Computed values

Formula & Case & Theory & Remark & Result \\
\hline
reaction Rh(acac)(cod)* + O* → Rh(CH3C(O)CHC(CH2)O)(cod)* + OH* on Rh(100) & acac: acetylacetonate, cod: 1,5-cyclooctadiene & harmonic transition-state theory on r2SCAN+rVV10//rev-vdW-DF2 & the same calculation in rev-vdW-DF2 missed its lab check on barriers & log10(kf/s⁻¹) at 200 °C, per site at unit coverages 3.1; log10(kf/s⁻¹) at 300 °C, per site at unit coverages 4.7; log10(kf/s⁻¹) at 400 °C, per site at unit coverages 5.9 \\
the reaction CH3C(C)OH* → CH2C(C)OH* + H* on Ir(100) & - & harmonic transition-state theory on optB88-vdW//rev-vdW-DF2 & the same calculation in rev-vdW-DF2 missed its lab check on barriers & log10 kf(200 °C) in s⁻¹ 1.9; log10 kf(300 °C) in s⁻¹ 3.7; log10 kf(400 °C) in s⁻¹ 4.9; log10 of the site-normalized backward rate constant in s⁻¹ at unit coverages, 300 °C 4.5 \\
the reaction MoH2Cp2* → MoHCp2* + H* on Mo(321) precovered with 10.8 O per nm² & 1.67 nm² cell & harmonic transition-state theory on r2SCAN+rVV10//rev-vdW-DF2 & the same calculation in rev-vdW-DF2 missed its lab check on clean surfaces' barriers; an adsorbate's ring lies on the surface, and has nearly left its metal; an adsorbed state may be short-lived; it may split as it lands; no saddle, as the path falls straight to the products; may be too fast, as any rise to the separated fragments isn't counted & log10 kf(200 °C) in s⁻¹ 13.0; log10 kf(300 °C) in s⁻¹ 13.1; log10 kf(400 °C) in s⁻¹ 13.1 \\
surface reaction RuCl2(CO)3_ads → RuCl2(CO)2_ads + CO_ads on Ru(0001) with an Al precoverage of 13.8 × 10¹⁴ atoms/cm² & 1.02 nm² cell & harmonic transition-state theory on optB88-vdW//rev-vdW-DF2 & the same calculation in rev-vdW-DF2 missed its lab check on clean surfaces' barriers; an adsorbed state may be short-lived; it may split as it lands; the surface itself rearranges; only an estimate, as no saddle converged; may be too fast, as any rise to the separated fragments isn't counted & log10 kf(200 °C) in s⁻¹ 0.1; log10 kf(300 °C) in s⁻¹ 2.5; log10 kf(400 °C) in s⁻¹ 4.1 \\